Calculated properties

crystal  case  method  remark  result
gaseous Zr(OMe)4(NHMe2)  name: (dimethylamine)tetramethoxozirconium  PBE0-D3(BJ)//ωB97X-D3(BJ)  not checked against measurements  vertical ionization energy 8.61 eV
gaseous AsMe2(NEtMe)  name: (ethylmethylamino)dimethylarsine  B2GP-PLYP-D3(BJ)//ωB97X-D3(BJ)  not checked against measurements  vertical ionization energy 7.89 eV; adiabatic ionization energy 7.19 eV
gaseous NbHEt4  name: tetraethylhydridoniobium  B2GP-PLYP-D3(BJ)//ωB97X-D3(BJ)  not checked against measurements  vertical ionization energy 8.40 eV; adiabatic ionization energy (the cation is rearranged) 5.79 eV; vertical electron affinity -0.07 eV; adiabatic electron affinity 0.74 eV; anion vertical detachment energy 1.12 eV
gaseous WCl5(thf)  name: pentachloro(tetrahydrofuran)tungsten  B2GP-PLYP-D3(BJ)//ωB97X-D3(BJ)  not checked against measurements  vertical ionization energy 7.72 eV; adiabatic ionization energy 7.63 eV; vertical electron affinity 2.70 eV; adiabatic electron affinity 2.95 eV; anion vertical detachment energy 3.13 eV
gaseous V(NtBu)I3  name: (tert-butylimido)triiodovanadium  PBE0-D3(BJ)//ωB97X-D3(BJ)  not checked against measurements; includes a large, rough spin-orbit shift; an electronic state is unsure  vertical ionization energy 8.50 eV
gaseous TeMe(NiPr2)  name: (diisopropylamido)(methyl)tellurium  B2GP-PLYP-D3(BJ)//ωB97X-D3(BJ)  not checked against measurements  vertical ionization energy 7.51 eV; adiabatic electron affinity (the anion is in loosely held pieces) 0.28 eV; anion vertical detachment energy (the anion is in loosely held pieces) 1.93 eV
gaseous Mo(NtBu)(OH)  name: (tert-butylimido)(hydroxo)molybdenum  CCSD(T)//ωB97X-D3(BJ)  not checked against measurements  vertical ionization energy 7.57 eV; adiabatic ionization energy 7.07 eV; vertical electron affinity 0.84 eV; adiabatic electron affinity 0.93 eV; anion vertical detachment energy 0.91 eV
gaseous GaMe2(NC4H8)  name: dimethyl(pyrrolidino)gallium  CCSD(T)//ωB97X-D3(BJ)  -  vertical ionization energy 7.91 eV
gaseous TiCl3(OAc)  name: (acetato)trichlorotitanium  CCSD(T)//ωB97X-D3(BJ)  not checked against measurements  vertical ionization energy 11.18 eV; adiabatic ionization energy 10.32 eV
gaseous TePh2  name: diphenyltellurium  r2SCAN-D4//ωB97X-D3(BJ)  not checked against measurements  vertical ionization energy 7.19 eV; adiabatic ionization energy 7.10 eV
gaseous ZrF4(CO)  name: carbonyltetrafluorozirconium  CCSD(T)//ωB97X-D3(BJ)  not checked against measurements  vertical ionization energy 14.44 eV; adiabatic electron affinity 1.00 eV; anion vertical detachment energy 2.24 eV
gaseous Hf(NHMe)(NMe2)3  name: tris(dimethylamido)(methylamido)hafnium  B2GP-PLYP-D3(BJ)//ωB97X-D3(BJ)  not checked against measurements  vertical ionization energy 7.49 eV; adiabatic ionization energy 6.90 eV
gaseous Cu(acac)(PMe3)  name: (acetylacetonato)(trimethylphosphine)copper  B2GP-PLYP-D3(BJ)//ωB97X-D3(BJ)  not checked against measurements; the double hybrid and the other functionals disagree  vertical ionization energy 8.11 eV; adiabatic ionization energy 7.31 eV
gaseous AsCl2(NiPr2)  name: dichloro(diisopropylamino)arsine  ωB97M-V//ωB97X-D3(BJ)  not checked against measurements  vertical ionization energy 8.53 eV; adiabatic electron affinity 1.32 eV; anion vertical detachment energy 3.52 eV
gaseous NbF5(thf)  name: pentafluoro(tetrahydrofuran)niobium  r2SCAN-D4//ωB97X-D3(BJ)  not checked against measurements  vertical ionization energy 10.70 eV; adiabatic ionization energy (the cation is in loosely held pieces) 9.73 eV; vertical electron affinity 0.44 eV; adiabatic electron affinity 0.99 eV; anion vertical detachment energy 1.68 eV
gaseous CoH(cod)  name: (1,5-cyclooctadiene)hydridocobalt  B2GP-PLYP-D3(BJ)//ωB97X-D3(BJ)  not checked against measurements; a ground state's spin is unsure; spin-contaminated; an electronic state is unsure  vertical ionization energy 6.29 eV; adiabatic ionization energy (the cation is rearranged) 5.74 eV; adiabatic electron affinity 0.44 eV